Simulation summary

Task: estimate the DD-r2SCANH with spin-orbit coupling result for K3BrCl2 [I4/mmm, tetragonal].
Answer: E_g^dir − E_g (DD-r2SCANH) 0.00 eV

Q: What does DD-r2SCANH with spin-orbit coupling give for TlGaF4 [Cmcm]?
A: The E_g^dir − E_g (DD-r2SCANH) is 0.04 eV.

Task: estimate the DD-r2SCANH with spin-orbit coupling result for sulvanite-type Cu3VSe4.
Answer: E_g^dir − E_g (DD-r2SCANH) 0.36 eV

Q: What does DD-r2SCANH with spin-orbit coupling give for GaAl2RhO6 [R-3, rhombohedral]?
A: The E_g^dir − E_g (DD-r2SCANH) is 0.04 eV.